Calculated properties

Calculations on a Cd dopant on an Al site (CdAl) in AlN (aluminum nitride) (charge +1, spin 1, about C1 symmetry, nucleus: Al with 4 N at 1.87 to 1.91 Å, 1.91 Å from the atom with the most spin) with r²SCAN on HSE06 geometries (remark: the isotropic part lacks core polarization) yield an isotropic ²⁷Al HFCC of -10.0 MHz and a ²⁷Al anisotropic hyperfine constant b (A∥ = a + 2b) of 0.35 MHz. Calculations on the C-F pair (CAl–FO) in corundum (alumina) (charge +1, spin 1/2, about C1 symmetry, nucleus: Al with 6 O at 1.76 to 2.17 Å, 3.14 Å from the atom with the most spin) with HSE06 (remark: the isotropic part lacks core polarization) yield an isotropic ²⁷Al HFCC of 13.2 MHz and a ²⁷Al anisotropic hyperfine constant b (A∥ = a + 2b) of 1.36 MHz. With DD-PBE0 on HSE06 geometries, we obtain for Al on Hf's site next to N on O's site in HfO2 [Pca21] (charge -1, spin 1/2, on the O site with 3 Hf at a mean 2.10 Å, about C1 symmetry, nucleus: Al with 5 O at 1.92 to 2.09 Å and 1 N at 1.97 Å, part of the defect, 1.97 Å from the atom with the most spin) (remark: the electron may be partly the host's own; the isotropic part lacks core polarization) an isotropic ²⁷Al HFCC of -36.6 MHz and a ²⁷Al anisotropic hyperfine constant b (A∥ = a + 2b) of 0.86 MHz. With DD-PBE0 on HSE06 geometries, we obtain for the Al-Zr pair (AlSi–ZrSi) in α-quartz silica [P3<sub>2</sub>21] (charge 0, spin 1/2, about C1 symmetry, nucleus: Al with 4 O at 1.69 to 1.80 Å, part of the defect, 1.8 Å from the atom with the most spin) (remark: HSE06, which gave the structure, may spread the hole too far; the isotropic part lacks core polarization) an isotropic ²⁷Al HFCC of -28.2 MHz and a ²⁷Al anisotropic hyperfine constant b (A∥ = a + 2b) of 1.05 MHz.